DFT results

formula & symmetry & case & theory & B0 [GPa] & experiment \\
\hline
V2CrRh9 & P4/mmm & - & r2SCAN meta-GGA & 260 & - \\
SrCuPb & P63/mmc, no. 194 & - & DFT (PBEsol) & 37 & - \\
Pt3Cu3Ga2 & Pmmm, no. 47 & on the lattice of Ag3Cu3Ga2 & DFT (PBEsol) & 144 & - \\
Na3VSSe3 & R3m, no. 160 & - & HSE12s & 9 & - \\
Mn2Pd3Ni3 & Pmmm, no. 47 & - & r2SCAN meta-GGA & 170 & - \\
Sc3S4 & Cmmm, no. 65 & - & DFT (PBEsol) & 79 & - \\
Sc3Rh2Ag3 & P-62m, no. 189 & - & r2SCAN meta-GGA & 106 & - \\
Hf2Cu2GaSiAs2 & P-4m2, no. 115 & - & r2SCAN meta-GGA & 131 & - \\
wurtzite gallium(III) antimonide & P63mc, no. 186 & - & PET-MAD-S 1.6 (machine-learned potential) & 49 & GaSb (zincblende, F-43m): bulk modulus = 57 GPa \\
Sr2AuP & R3m, no. 160 & - & LC-ωPBE+SOC & 31 & - \\
CoNiHf3Si4 & Cm & - & PET-OMat-S (machine-learned potential) & 164 & - \\
Ti3NbRu2 & P4/mmm & on the lattice of Ti3NbCo2 & HSE06 hybrid DFT & 253 & - \\
V2Pt6B & Fm-3m, no. 225 & - & r2SCAN meta-GGA & 242 & - \\
K4HF3 & Pm-3m, no. 221 & - & DFT (PBEsol) & 28 & - \\
Cu2Ni & Cmcm, no. 63 & - & r2SCAN meta-GGA & 185 & - \\
CsBe2I5 & C2, no. 5 & - & GAM & 10 & - \\
titanium monosulphide & I41md, no. 109 & - & r2SCAN meta-GGA & 150 & - \\
NiPdAu7 & P-31m, no. 162 & - & EAM (force field) & 169 & - \\
FePt3Pd3 & Cm, no. 8 & - & EAM (force field) & 250 & - \\
Ti4GaC2S & P-6m2, no. 187 & - & DFT (PBEsol) & 167 & - \\
LiVSe2 & R3m, no. 160 & - & PET-OMAD-S (machine-learned potential) & 69 & - \\
Cr4AgZnS8 & F-43m, no. 216 & - & r2SCAN meta-GGA & 91 & - \\
AgCd6Sn & P4/mmm, no. 123 & - & PET-MAD-S 1.6 (machine-learned potential) & 57 & - \\
Al6BAs7 & R3m, no. 160 & - & PET-OMat-S (machine-learned potential) & 71 & - \\